DFT results

Mo4Au3O12 (space group Im-3); HSE06; density of states within about 0.4 eV of the Fermi level 0.214 states/eV per atom
Ti2WPt3 (space group P3m1), at a pressure of 6 GPa; r2SCAN-L (remark: doubtful: the average over energy may be far from the value at the Fermi level itself, and can even change the other way); density of states within about 0.2 eV of the Fermi level 0.850 states/eV per atom